Computed values

We ran r2SCAN on NS2Sc3 [P-3m1] and found that its avg. Bader charge (Sc) is 1.69 e, its avg. Bader charge (N) is -2.00 e and its avg. Bader charge (S) is -1.53 e.
We ran r2SCAN+rVV10 on Br5LiSnTl2 [Cmc21] and found that its avg. Bader charge (Li) is 0.89 e, its avg. Bader charge (Tl) is 0.69 e, its avg. Bader charge (Sn) is 1.18 e and its avg. Bader charge (Br) is -0.69 e.
We ran r2SCAN on Cu5MnSc6 [Immm] and found that its avg. Bader charge (Sc) is 1.46 e, its avg. Bader charge (Mn) is -0.98 e and its avg. Bader charge (Cu) is -1.56 e.
When CrPd6Sn [P4/mmm] is calculated with r2SCAN, the avg. Bader charge (Cr) is 1.02 e, the avg. Bader charge (Pd) is -0.32 e and the avg. Bader charge (Sn) is 0.88 e.